| Crystal | Symmetry | System | Functional | Remark | Result |
|---|---|---|---|---|---|
| RuAl12 | No. 204 | neutral Ru_{Al}, 26 atoms per supercell | HISS | - | density of electronic states g(E) within roughly 0.4 eV on either side of the Fermi level 0.266 states/eV per atom |
| TaMo | No. 129 | (100)-oriented surface, 6.4-Å-thick slab | GGA-PBEsol | - | vacuum work function 4.1 eV |
| Ba3Zn4Ge2 | No. 12 | (110)-oriented surface, 16.5-Å-thick slab | r²SCAN | - | specific surface energy 0.8 J m-2 |
| TiCu2Al | No. 225 | Ga_{Ti}, 1 of 8 replaced | HSE | - | density of electronic states g(E) within roughly 0.4 eV on either side of the Fermi level 0.303 states/eV per atom |
| Na2BeS2 | No. 15 | N_{S}, 1 of 12 replaced | r²SCAN | - | total spin magnetic moment of the cell 1.002 μ_B; maximum local spin moment 0.531 μ_B |
| HfW2RuO8 | No. 35 | N_{O} (site 1 of 4), 1 of 16 replaced | MGGAC | - | density of electronic states g(E) within roughly 0.4 eV on either side of the Fermi level 0.294 states/eV per atom |
| IrCo2NiGa4 | No. 166 | (10-10)-oriented surface, 5.9-Å-thick slab | r²SCAN | - | vacuum work function 4.7 eV |
| Ba3ScNb2O9 | No. 164 | Ca_{Ba} (site 2 of 2), 1 of 6 replaced | GGA-PBEsol | - | cell parameter a 5.749 Å; c 7.047 Å; average nearest-neighbor distance at the 12-coordinate dopant site 2.864 Å; change in average atomic volume -1.564 % |
| MgZn2S2Se | No. 44 | - | HSEsol | - | theoretical E_g (direct) 3.031 eV; directionally averaged hole effective mass (harmonic mean) 0.477 m_e |
| Y3Sb2S | No. 164 | (10-10)-oriented surface, 14.4-Å-thick slab | HSE | doubtful: it includes the strain energy of another functional's geometry | specific surface energy 1.4 J m-2 |
| Ca2Pd2Bi | No. 15 | (100)-oriented surface, 19.4-Å-thick slab | MACE-MPA-0 (machine-learned potential) | - | specific surface energy 0.7 J m-2 |
| Ba3CaTe3Se | No. 38 | - | PET-MAD-S 1.6 (machine-learned potential) | - | volume 39 Å³ per atom |
| BaAgSi | No. 71 | - | OFR2 | doubtful: it includes the strain energy of another functional's geometry | formation energy -0.4 eV atom⁻¹ |
| Ir8Te5S7 | No. 1 | - | PET-OMAD-S+D3(BJ) (machine-learned potential) | - | transverse sound velocity v_t of the polycrystalline aggregate 2.366 km s⁻¹; Debye characteristic temperature from elastic data 301.4 K |
| Ba2CN2BrI | Cm | neutral Br vacancy, 28-atom cell | HSE | - | theoretical largest gap near E_F 3.645 eV; theoretical electronic gap between occupied and empty levels 0.717 eV; total spin magnetic moment of the cell 1 μ_B; maximum local spin moment 0.027 μ_B |
| Mg2PdSn2 | - | slab cut parallel to the (101) plane, approximately 9 Å thick, indexed in the unit cell of the ordered structure | SCAN+rVV10 | - | vacuum work function 3.9 eV |
| hexagonal pentatitanium trisilicide | - | Pt_{Si}, 1 of 12 replaced | rev-vdW-DF2 | doubtful: it includes the strain energy of another functional's geometry | energy of substitution 0.5 eV |
| AlTiNbO6 | Cc | - | HSE | - | cell parameter a 12.22 Å; lattice parameter b 7.791 Å; c 5.344 Å |
| Hf2TaRu | No. 123 | (110)-oriented surface, 4.5-Å-thick slab | MS1 | - | vacuum work function 3.9 eV |
| Sb2CrS6 | No. 12 | - | rVV10 | - | bulk modulus B 38 GPa |
| WRu2Zn | No. 123 | (110)-oriented surface, 6.5-Å-thick slab | optB88-vdW | - | vacuum work function 5.1 eV |
| Ge2C | I41/amd | neutral O interstitial, 30-atom cell | r²SCAN+rVV10 | - | density of electronic states g(E) within roughly 0.4 eV on either side of the Fermi level 0.095 states/eV per atom |
| HfTa3Mn8 | No. 156 | Co_{Mn} (site 4 of 4), 12.5% Co substitution | r²SCAN+rVV10 | doubtful: the cells may be in different spin or electronic states, so their differences needn't come from the stated change | density of electronic states g(E) within roughly 0.4 eV on either side of the Fermi level 0.761 states/eV per atom; spin polarisation of the electronic states near the Fermi level 20.86 %; total spin magnetic moment of the cell 11.88 μ_B |
| Ca3NSb | P63/mmc | Sn substituting for Sb, 1 in 6 | MS2 | doubtful | total spin magnetic moment of the cell 0.000 μ_B; maximum local spin moment 0.000 μ_B |